First-principles data

Within DFT-r2SCAN, GdCo2B2C in I4/mmm is found to have a calculated bandgap of 0.0 eV.
Within SCAN, K2Li2TiSe4 in C222 (remark: doubtful: it includes the strain energy of another functional's geometry) is found to have a formation enthalpy of -1.4 eV/atom.
Bismuth on the mercury site (next to 1 Se and 3 Te) in CdHg3SeTe3 in Amm2 (1 in 12) was studied in DFT-r2SCAN, where its cell parameter a equals 4.583 Å, its b lattice parameter equals 9.256 Å, its unit-cell parameter c equals 13.06 Å, its average distance from the dopant site to its 4 nearest neighbors equals 2.999 Å and its per-atom volume change ΔV/V_0 equals 2.251 %.
Within DFT-PBEsol, MgPbSSe in P-6m2 is found to have a hole eff. mass (directional harmonic avg.) of 0.301 mₑ, a G_H of 26.10 GPa, an E_Hill of 68.54 GPa, a C11 of 85.97 GPa and a C12 of 44.55 GPa.
Within PET-OMat-S (machine-learned potential), AuAg2In in I-4m2 is found to have a C44 of 28.61 GPa, a Voigt-Reuss-Hill Poisson ratio ν_VRH of 0.424, a longitudinal sound speed in the polycrystalline material of 3.001 km s⁻¹, a transverse sound velocity v_t of the polycrystalline aggregate of 1.091 km s⁻¹ and an elastic-constant Debye temperature T_D of 138.5 K.
Within HISS, sulfur on the fluorine site in MgVF6 in R-3 (1 in 24) is found to have a total spin magnetic moment of the cell of 3 Bohr magnetons and a largest on-site spin moment of 0.854 Bohr magnetons.
A sheet of GeSSe was studied in MS-PBEl (remark: doubtful), where its EA equals 3.8 eV.
VW4Si3 in I4/mcm was studied in DFT-PBEsol, where its C33 equals 434.3 GPa, its C44 equals 134.8 GPa, its Voigt-Reuss-Hill Poisson ratio ν_VRH equals 0.280, its longitudinal sound speed in the polycrystalline material equals 5.942 km s⁻¹, its transverse sound velocity v_t of the polycrystalline aggregate equals 3.284 km s⁻¹ and its elastic-constant Debye temperature T_D equals 454.1 K.
A neutral vacant barium site (13-fold site) in Ba5Bi2P in P-1 (32-atom cell) was studied in r2SCAN+SOC, where its density of states within about 0.4 eV of the Fermi energy equals 0.384 states/eV per atom.
Within DFT-r2SCAN, the (1 1 0) surface of PtGe2 (platinum digermanide) in Pnnm (8.5 Å film) is found to have a nearest-neighbor distance averaged over all atoms of 2.503 Å, a vertical distance between the film's topmost and bottommost nuclei of 6.978 Å and a minimum interatomic distance of 2.448 Å.
Within DFT-PBEsol, Pb2CrReO6 in Fm-3m (remark: doubtful) is found to have a total magnetic moment per atom of 0.1 μB per atom.
Within DFT-HSE06, a neutral vacant fluorine site (site 2 of 3) in monoclinic Rb2KYF6 (40-atom cell) (remark: doubtful: a label or description may not fit the structure that was computed) is found to have a mean radial displacement of the defect's first coordination shell (positive outward) of 0.071 Å.
Within r2SCAN+rVV10, Re substituting for Mo (site 1 of 3) in WMo3S6Te2 in P3m1 (1 in 9) is found to have a substitutional energy of 1.8 eV.
Antimony on the niobium site (site 1 of 2) in ZrNb2VN4 in Pmm2 (12.5% Sb) was studied in DFT-PBEsol, where its density of states within about 0.4 eV of the Fermi energy equals 0.356 states/eV per atom.
The (110) surface of TaW2Mo in P4mm (9.0 Å film) was studied in DFT-HSE06 (remark: doubtful: it includes the strain energy of another functional's geometry), where its E_surf equals 3.5 J m⁻².
The (0 0 1) surface of Zr2Ta3C5 in I4/mmm (11.3 Å film) was studied in DFT-PBEsol, where its electron work function equals 3.1 eV.
AlNbO4 (aluminium niobate) in I41md was studied in SOGGA, where its calculated widest band gap in the vicinity of the Fermi level equals 2.047 eV and its calculated energy of the lowest unoccupied state relative to the highest occupied state equals 2.047 eV.
Within r2SCAN+SOC, Ag substituting for Rh in RhZn2Ga in P4/mmm (1 in 8) is found to have a density of states within about 0.4 eV of the Fermi energy of 0.320 states/eV per atom.
Within PET-OMat-S (machine-learned potential), V5RhPt4 in P4/mmm is found to have a lowest optical-branch frequency at the BZ center (negative for an imaginary mode) of 50.96 1/cm.
Ca4PdAu3Al4Ge4 in R3m was studied in DFT-r2SCAN, where its formation enthalpy equals -0.6 eV/atom.
A neutral Se vacancy (site 5 of 6) in a sheet of TiSnSSe3 (36-atom cell) was studied in DFT-HSE06 (remark: doubtful), where its electron work function equals 5.5 eV.
Within DFT-HSE06, the (001) surface of YBiO4 in P2/c (8.2 Å film) is found to have an ionization potential of 8.4 eV.
The (0 1 0) surface of Y2Ni2Ga in Immm (7.9 Å film) was studied in PET-OMat-S (machine-learned potential), where its E_surf equals 1.3 J m⁻².
The (0001) surface of hexagonal lanthanum(III) bromide (15.6 Å film) was studied in r2SCAN+D4, where its EA equals 3.4 eV.